r2SCAN+rVV10 gives Y(EtCp)3 adsorbed on hydroxylated α-Al2O3(0001), with 15.3 bridging OH per nm² (coverage 0.73 per nm², intact) a smallest interatomic distance between non-bonded adsorbate C and surface H atoms of 2.39 Å and a largest change in d(Y–C) from the free to the adsorbed molecule of 0.088 Å.
HSE06 on r2SCAN geometries predicts that an In atom (bonded to 6 O; 3.34 Å from the defect) at interstitial H (charge -1; as H on metal; nearest metals Zn at 1.7 Å, Zn at 1.8 Å, Zn at 1.9 Å, In at 3.3 Å and In at 3.3 Å) in a-InGaZnO (In:Ga:Zn = 5:1:3) (remark: such values missed their lab check, which had only other elements; a learned potential made the glass; usually not the lowest form at this charge) has a ¹¹⁵In NMR quadrupolar coupling parameter C_Q of 140 MHz.
DFT (r2SCAN) gives an O atom (bonded to 2 In and 1 Ga; 3.12 Å from the defect) at interstitial H (charge -1; as a hydroxyl; nearest metals Zn at 2.5 Å, Ga at 2.8 Å, In at 2.8 Å, In at 3.0 Å and In at 3.0 Å) in amorphous In-Ga-Zn oxide (In:Ga:Zn = 2:1:1) (remark: not checked against measurements; a learned potential made the glass; it may ionize in a larger cell; metals trap two of the electrons, and in HSE06 such forms are almost never as stable as charge +1; without the cell's charged background, about 0.2 eV higher per unit of positive charge; with the core hole its sign may differ) an initial-state O 1s core-level binding energy shift relative to the O average in the defect-free film of -0.05 eV and an initial-state chemical shift of the O 1s XPS binding energy from the same atom's defect-free value of -0.01 eV.
HSE06 on r2SCAN geometries gives a Ga atom (neighbours O at 1.81, 1.84, 1.89 and 1.91 Å; nearest metal Ga at 3.01 Å; 6.8 Å from the defect) at an O vacancy holding one H (charge 0; as H on metal; the missing O was bonded to 1 In and 2 Ga; nearest metals Ga at 1.6 Å, In at 2.1 Å, Ga at 2.4 Å, In at 3.5 Å and Zn at 3.5 Å) in a-InGaZnO$_4$ at a low density of 5.53 g/cm³ (remark: not checked against measurements; a learned potential made the glass; this method's Ga and In couplings were 30 to 70% too small in two measured radicals; the isotropic part lacks core polarization; this form is never the stable one in HSE06) a ⁶⁹Ga isotropic hyperfine coupling constant of 34.7 MHz, a gallium-69 principal hyperfine value of least magnitude of 31.6 MHz, a principal value of A(⁶⁹Ga) with the second-largest magnitude of 32.2 MHz and a ⁶⁹Ga hyperfine principal value (largest in magnitude) of 40.2 MHz.
CCSD(T)//ωB97X-D3(BJ) predicts that the gas-phase ion-pair formation e⁻ + MoO2F → MoOF⁺ + O⁻ + e⁻ (remark: not checked against measurements; some of this molecule's thresholds have a large triples correction) has a thermochemical threshold at 0 K of 13.48 eV.
B2GP-PLYP-D3(BJ)//ωB97X-D3(BJ) predicts that O⁻ formation from gaseous TaOCl$_3$ by electron-induced ion-pair dissociation, leaving TaCl$_3$⁺ (remark: not checked against measurements) has a thermochemical threshold at 0 K of 14.45 eV.
DFT (r2SCAN) predicts that an O atom (bonded to 3 Zn; 2.92 Å from the defect) at an O vacancy holding one H (charge -1; as H on metal; the missing O was bonded to 1 Ga and 2 Zn; nearest metals Zn at 1.8 Å, Zn at 2.1 Å, Zn at 2.7 Å, Zn at 2.7 Å and Ga at 2.9 Å) in amorphous gallium zinc oxide with an atomic Ga:Zn ratio of 1:5 (remark: not checked against measurements; a learned potential made the glass; metals trap two of the electrons, and in HSE06 such forms are almost never as stable as charge +1; without the cell's charged background, about 0.2 eV higher per unit of positive charge; with the core hole its sign may differ) has an initial-state O 1s core-level binding energy shift relative to the O average in the defect-free film of -1.16 eV and an initial-state chemical shift of the O 1s XPS binding energy from the same atom's defect-free value of -0.22 eV.
HSE06 (partly with r2SCAN force constants) + T-matrix and Boltzmann transport predicts that a Te$_{\mathrm{C}}$ center in 4H-SiC (4H polytype, quasicubic carbon site, +2 charge state, defect density 1 × 10²⁰ cm⁻³, without phonon-electron scattering, orientational average) (remark: the same calculation in r2SCAN missed its lab check on dopants that give free carriers; the defect's scattering is probably a little low; from a small supercell, whose images affect the defect strongly) has a κ$_L$ (300 K, defect IFC perturbation only) of 285 W m-1 K-1.
a collision-limit estimate on ωB97M(2)//PBE0-D3(BJ) predicts that the gas-phase reaction MoCl5(PH3) → MoCl5 + PH3 (remark: not checked against measurements) has a log10 of an upper bound on the high-pressure rate constant in s⁻¹ at 200 °C of 9.4, a log10 of an upper bound on the high-pressure rate constant in s⁻¹ at 300 °C of 10.7 and a log10 of an upper bound on the high-pressure rate constant in s⁻¹ at 400 °C of 11.6.
B3LYP-D4/C-PCM with no outer waters gives [Cu(NH$_2$OH)(OH)(H$_2$O)$_3$]⁺(aq) (square pyramidal, doublet, ligand bound by 1 amine N, protonated at O on N; ligand, in any protonation state: hydroxylamine) a highest harmonic frequency of 3836 cm⁻¹.
hybrid DFT (HSE06) gives polar orthorhombic (Pca21) HfO2 with Al on 6.25% of the cation sites and Nb on 6.25% of the cation sites (stress-free, one quasi-random Hf28Al2Nb2O64 cell) (remark: not checked against measurements) an a-axis lattice constant of 5.258 Å, a unit-cell parameter b of 4.992 Å and a lattice parameter c of 5.038 Å.
r2SCAN-D4/SMD//B3LYP-D4 gives the aqueous cleavage of the Si-Si bond of SiH2(OH)-SiH2CH3 (a cluster model of carbon-doped silicon) by water (3 further explicit waters, in pure water, direct path with no adduct) (remark: this method missed its lab check) an effective activation Gibbs energy at 25 °C (maximum rise above the lowest preceding minimum, reactants included) of 126.8 kJ/mol and a per-bond log10 TST rate (rate in s⁻¹) in water alone at T = 25 °C of -9.4.
r2SCAN-D4//ωB97X-D3(BJ) gives electron-impact ion-pair formation from gas-phase As(SiH$_3$)$_3$ producing As(SiH$_3$)$_2$⁻ and SiH$_3$⁺ (remark: not checked against measurements) a thermochemical threshold at 0 K of 8.89 eV.
PBEsol ΔSCF on r2SCAN+rVV10 geometries predicts that an O atom (in C4H10AlO4; bonded to 2 O) of the adsorbed product of the step O-AlMe(OiPr)* + O3 → O-AlMe(OCMe2-OOOH)* (earlier: AlMe2(OiPr) monomer binds at O-H and loses Me as CH4) on α-cristobalite SiO2(101) with 4.9 single silanols per nm² (coverage 0.61 per nm²) (remark: not checked against measurements; the product may have lower forms; less sure, as electrons probably drifted into a level that the hole pulls down) has a core-level O 1s binding-energy shift (relative to O bonded to 2 O in gaseous O3) of -6.93 eV.
scalar-relativistic Hartree-Fock gives the Ne–Ir pair (neutral atoms, isolated) (lowest state found, E(AB) − E(A) − E(B)) (remark: not checked against measurements; lacks spin-orbit coupling, which matters here) a pair potential V(r) at r = 0.9 Å of 135.5 eV, a pair potential V(r) at r = 1 Å of 86.71 eV, a pair potential V(r) at r = 1.1 Å of 55.48 eV, a pair potential V(r) at r = 1.2 Å of 35.42 eV, a pair potential V(r) at r = 1.3 Å of 22.83 eV and a pair potential V(r) at r = 1.4 Å of 15.03 eV.
r2SCAN+rVV10 gives tetrakis(ethylmethylamido)hafnium adsorbed on a full inhibitor layer of acetic acid (bound by AcOH → C2H3O2* + ½ H2; 6.7 per nm²) on clean (111) surface of copper (1.48 nm² supercell) (remark: not checked against measurements) an adsorption energy of the intact molecule, negative when bound of -0.60 eV.
HSE06 (partly with r2SCAN force constants) + T-matrix and Boltzmann transport predicts that a F$_{\mathrm{Si}}$ center in Si (1×10²⁰ cm⁻³ defects in the +1 charge state, F displaced from the lattice site on relaxation, without phonon–carrier scattering) (remark: the same calculation in r2SCAN missed its lab check on dopants that give free carriers; from a small supercell, whose images affect the defect strongly; rough, as an atom is too loosely held to be harmonic; rough, as it relaxed to another structure than r2SCAN's; that move may be an artifact of one k-point; rough, as its distortion may be an artifact of one k-point) has a mode-averaged phonon-defect scattering rate at 1 THz with only the interatomic force constants (IFCs) perturbed of 100 ns⁻¹, a mode-averaged phonon-defect scattering rate at 1.5 THz with only the interatomic force constants (IFCs) perturbed of 60 ns⁻¹, a mode-averaged phonon-defect scattering rate at 2 THz with only the interatomic force constants (IFCs) perturbed of 140 ns⁻¹, a mode-averaged phonon-defect scattering rate at 3 THz with only the interatomic force constants (IFCs) perturbed of 140 ns⁻¹, a mode-averaged phonon-defect scattering rate at 4 THz with only the interatomic force constants (IFCs) perturbed of 180 ns⁻¹ and a mode-averaged phonon-defect scattering rate at 6 THz with only the interatomic force constants (IFCs) perturbed of 170 ns⁻¹.
ωB97M-V//ωB97X-D3(BJ) gives gaseous SeH(OEt) (name: ethoxohydridoselenium) (remark: the ion is at best metastable) an energy change on structural relaxation of the cation after vertical ionization of -0.58 eV.
hybrid DFT (HSE06) predicts that C$_{\mathrm{As}}$–V$_{\mathrm{As}}$ in As1 Ga1 (most stable configuration of each charge state) has a lowest eigenvalue of the elastic dipole tensor in charge state 0 (positive for lattice expansion) of -23.8 eV, an intermediate eigenvalue of the elastic dipole tensor in charge state 0 (positive for lattice expansion) of -13.9 eV and a maximum eigenvalue of the elastic dipole tensor P$_{ij}$ for q = 0 (positive = expansive) of -9.9 eV.
transition-state theory on optB88-vdW//r2SCAN+rVV10 predicts that the reaction [C2H3O2]* + Ru(tmm)(CO)3 → [C2H3O2]Ru(tmm)(CO)2* + CO (Ru(tmm)(CO)3 = tricarbonyl(trimethylenemethane)ruthenium) at a full inhibitor layer of acetic acid (bound by AcOH → C2H3O2* + ½ H2; 7.6 per nm²), less one molecule per cell, on clean (0001) surface of ruthenium (10 Pa gas pressure, 1.57 nm² cell) (remark: not checked against measurements; an unconfirmed saddle; with estimated vibrations) has a base-10 logarithm of the unimolecular rate constant from the adsorbed state in s⁻¹ at 250 °C of -9.0.
r2SCAN+rVV10 predicts that a tetragonal PbTiO$_3$(001) thin film (space group P4mm) with platinum (001) top and bottom electrodes shorted together (17 cation planes thick, ending in PbO, fcc Pt strained to fit the film, single domain, with Ba in place of all the outermost cations at its top interface, polarized away from the top interface) (remark: not checked against measurements; an interface reacted) has a top-contact Schottky barrier for electrons minus that of the stoichiometric contact of 0.25 eV.
B2GP-PLYP-D3(BJ)//ωB97X-D3(BJ) predicts that the gas-phase dissociative ionization e⁻ + Ir(Me-amd)(CO)2 → Ir(CO)2 + Me-amd⁺ (rearranged) + 2 e⁻ (Me-amd: N,N'-dimethylacetamidinato) (remark: not checked against measurements) has a thermochemical threshold at 0 K of 12.76 eV.
HSE06 on r2SCAN+rVV10 geometries predicts that rutile TiO$_2$ codoped with 1 Al_Ti and 1 Ta_Ti per 8 f.u. (lowest-energy arrangement considered, +2% biaxial epitaxial strain, (001) film, space group Cm, No. 8) (remark: not checked against measurements) has a calculated E$_g$ of 3.58 eV.
rev-vdW-DF2//r2SCAN+rVV10 gives the reaction C2H5O* + H2 → EtOH + H* at a full inhibitor layer of ethanol (bound by EtOH → C2H5O* + ½ H2; 6.7 per nm²) on clean (110) surface of tungsten (1.48 nm² supercell) (remark: r2SCAN+rVV10 missed its lab check on layers' densities and losses) a ΔE$_{rxn}$ (separated reactants → adsorbed products) of 0.18 eV, a ΔE$_r$ for non-interacting reactants going to non-interacting products of 0.49 eV, an overall reaction energy, separated reactants to separated products (annealed surface) of 0.37 eV and a product desorption energy of 0.32 eV.